Simulation summary

CuFePt2 [P4/mmm]; r2SCAN; plasma frequency: 6.72 eV; rms Fermi velocity: 6.75 ×10⁵ m/s; resistivity times mean free path: 8.30 ×10⁻¹⁶ Ω m²; lowest plasma frequency: 5.86 eV; highest plasma frequency: 7.12 eV; resistivity times mean free path along best axis: 6.95 ×10⁻¹⁶ Ω m²
Al3Ta2Zn3 [Pmmm]; r2SCAN; plasma frequency: 5.28 eV; rms Fermi velocity: 7.38 ×10⁵ m/s; resistivity times mean free path: 14.5 ×10⁻¹⁶ Ω m²; lowest plasma frequency: 5.17 eV; highest plasma frequency: 5.34 eV; resistivity times mean free path along best axis: 13.0 ×10⁻¹⁶ Ω m²
Mg14GaSb [Amm2]; r2SCAN; plasma frequency: 4.79 eV; rms Fermi velocity: 7.56 ×10⁵ m/s; resistivity times mean free path: 17.2 ×10⁻¹⁶ Ω m²; lowest plasma frequency: 4.56 eV; highest plasma frequency: 4.98 eV; resistivity times mean free path along best axis: 16.1 ×10⁻¹⁶ Ω m²
Ag2PaSe6Tl3 [C2/m]; r2SCAN+rVV10; plasma frequency: 1.81 eV; rms Fermi velocity: 2.67 ×10⁵ m/s; resistivity times mean free path: 44.0 ×10⁻¹⁶ Ω m²; lowest plasma frequency: 0.49 eV; highest plasma frequency: 2.33 eV; resistivity times mean free path along best axis: 27.2 ×10⁻¹⁶ Ω m²